Q: What does r2SCAN meta-GGA give for Sr2Ag3In4Al in No. 115?
A: The reflectance at 450 nm is 49 %, the reflectance at 550 nm is 57 %, the reflectance at 633 nm is 61 % and the reflectance at 650 nm is 61 %.

Task: estimate the r2SCAN meta-GGA result for ZrVSi in P4/nmm.
Answer: reflectance at 450 nm 55 %, reflectance at 550 nm 56 %, reflectance at 633 nm 56 % and reflectance at 650 nm 57 %

Task: estimate the r2SCAN meta-GGA result for AuSc4N3 in P63/mmc.
Answer: reflectance at 450 nm 19 %, reflectance at 550 nm 23 %, reflectance at 633 nm 37 % and reflectance at 650 nm 39 %

Task: estimate the r2SCAN meta-GGA result for ThCoSiC in No. 129.
Answer: reflectance at 450 nm 42 %, reflectance at 550 nm 37 %, reflectance at 633 nm 42 % and reflectance at 650 nm 42 %

Q: What does r2SCAN meta-GGA give for LaIr4Si2 in No. 136?
A: The reflectance at 450 nm is 57 %, the reflectance at 550 nm is 53 %, the reflectance at 633 nm is 52 % and the reflectance at 650 nm is 53 %.

Q: What does r2SCAN meta-GGA give for Ac2Ir5B4 in No. 69?
A: The reflectance at 450 nm is 43 %, the reflectance at 550 nm is 51 %, the reflectance at 633 nm is 53 % and the reflectance at 650 nm is 53 %.

Q: What does r2SCAN meta-GGA give for Sr2Ca2Pt3 in No. 166?
A: The reflectance at 450 nm is 54 %, the reflectance at 550 nm is 53 %, the reflectance at 633 nm is 49 % and the reflectance at 650 nm is 49 %.

Task: estimate the r2SCAN meta-GGA result for Ca3Ag2In in Cmmm.
Answer: reflectance at 450 nm 43 %, reflectance at 550 nm 50 %, reflectance at 633 nm 69 % and reflectance at 650 nm 70 %

Q: What does r2SCAN meta-GGA give for Ca4GaSn in No. 15?
A: The reflectance at 450 nm is 48 %, the reflectance at 550 nm is 53 %, the reflectance at 633 nm is 49 % and the reflectance at 650 nm is 50 %.

Task: estimate the r2SCAN meta-GGA result for Co3Ir in No. 139.
Answer: reflectance at 450 nm 59 %, reflectance at 550 nm 63 %, reflectance at 633 nm 63 % and reflectance at 650 nm 64 %

Task: estimate the r2SCAN meta-GGA result for Ni in No. 139.
Answer: reflectance at 450 nm 70 %, reflectance at 550 nm 65 %, reflectance at 633 nm 68 % and reflectance at 650 nm 69 %

Q: What does r2SCAN meta-GGA give for ScHf2Rh4Zn in R-3m?
A: The reflectance at 450 nm is 37 %, the reflectance at 550 nm is 39 %, the reflectance at 633 nm is 41 % and the reflectance at 650 nm is 43 %.

Task: estimate the r2SCAN meta-GGA result for Zr3TiNb3N8 in No. 166.
Answer: reflectance at 450 nm 23 %, reflectance at 550 nm 61 %, reflectance at 633 nm 76 % and reflectance at 650 nm 77 %

Task: estimate the r2SCAN meta-GGA result for Sc5Rh4In in No. 123.
Answer: reflectance at 450 nm 36 %, reflectance at 550 nm 44 %, reflectance at 633 nm 52 % and reflectance at 650 nm 53 %

Q: What does r2SCAN meta-GGA give for Y4GeAs2Se in No. 10?
A: The reflectance at 450 nm is 34 %, the reflectance at 550 nm is 35 %, the reflectance at 633 nm is 34 % and the reflectance at 650 nm is 34 %.

Task: estimate the r2SCAN meta-GGA result for HfPdIn5 in No. 123.
Answer: reflectance at 450 nm 60 %, reflectance at 550 nm 59 %, reflectance at 633 nm 60 % and reflectance at 650 nm 61 %

Task: estimate the r2SCAN meta-GGA result for Lu3Cu4Si4 in No. 71.
Answer: reflectance at 450 nm 48 %, reflectance at 550 nm 47 %, reflectance at 633 nm 50 % and reflectance at 650 nm 50 %

Q: What does r2SCAN meta-GGA give for CrB-type ThRu?
A: The reflectance at 450 nm is 57 %, the reflectance at 550 nm is 59 %, the reflectance at 633 nm is 59 % and the reflectance at 650 nm is 60 %.

Task: estimate the r2SCAN meta-GGA result for Ni3InAs in No. 59.
Answer: reflectance at 450 nm 45 %, reflectance at 550 nm 46 %, reflectance at 633 nm 52 % and reflectance at 650 nm 54 %

Task: estimate the r²SCAN+rVV10 result for CaFeP in No. 129.
Answer: reflectance at 450 nm 37 %, reflectance at 550 nm 44 %, reflectance at 633 nm 43 % and reflectance at 650 nm 43 %

Task: estimate the r2SCAN meta-GGA result for La6Pt13In4 in No. 229.
Answer: reflectance at 450 nm 47 %, reflectance at 550 nm 48 %, reflectance at 633 nm 54 % and reflectance at 650 nm 54 %

Q: What does r2SCAN meta-GGA give for ScAu in No. 11?
A: The reflectance at 450 nm is 38 %, the reflectance at 550 nm is 53 %, the reflectance at 633 nm is 61 % and the reflectance at 650 nm is 62 %.

Q: What does r2SCAN meta-GGA give for Nb4CoNi in No. 124?
A: The reflectance at 450 nm is 58 %, the reflectance at 550 nm is 60 %, the reflectance at 633 nm is 63 % and the reflectance at 650 nm is 64 %.

Q: What does r2SCAN meta-GGA give for MnNiRuSi in F-43m?
A: The reflectance at 450 nm is 45 %, the reflectance at 550 nm is 50 %, the reflectance at 633 nm is 50 % and the reflectance at 650 nm is 49 %.

Task: estimate the r2SCAN meta-GGA result for Ba2Au3Ga4Al in No. 115.
Answer: reflectance at 450 nm 48 %, reflectance at 550 nm 61 %, reflectance at 633 nm 62 % and reflectance at 650 nm 61 %

Q: What does r2SCAN meta-GGA give for YPd2Pt3 in P6/mmm?
A: The reflectance at 450 nm is 59 %, the reflectance at 550 nm is 62 %, the reflectance at 633 nm is 65 % and the reflectance at 650 nm is 66 %.

Task: estimate the r2SCAN meta-GGA result for Hf4ZnP in No. 97.
Answer: reflectance at 450 nm 45 %, reflectance at 550 nm 43 %, reflectance at 633 nm 46 % and reflectance at 650 nm 48 %

Task: estimate the r2SCAN meta-GGA result for Ca2In8Al in No. 123.
Answer: reflectance at 450 nm 77 %, reflectance at 550 nm 77 %, reflectance at 633 nm 79 % and reflectance at 650 nm 80 %

Q: What does r2SCAN meta-GGA give for HfZr9Zn2 in No. 123?
A: The reflectance at 450 nm is 56 %, the reflectance at 550 nm is 59 %, the reflectance at 633 nm is 61 % and the reflectance at 650 nm is 62 %.

Q: What does r2SCAN meta-GGA give for NbIr2Cu in I4/mmm?
A: The reflectance at 450 nm is 56 %, the reflectance at 550 nm is 53 %, the reflectance at 633 nm is 52 % and the reflectance at 650 nm is 54 %.

Task: estimate the r²SCAN+rVV10 result for BaSc2P2 in No. 139.
Answer: reflectance at 450 nm 31 %, reflectance at 550 nm 27 %, reflectance at 633 nm 26 % and reflectance at 650 nm 25 %

Q: What does r2SCAN meta-GGA give for Nb3V3B4 in No. 38?
A: The reflectance at 450 nm is 50 %, the reflectance at 550 nm is 53 %, the reflectance at 633 nm is 56 % and the reflectance at 650 nm is 56 %.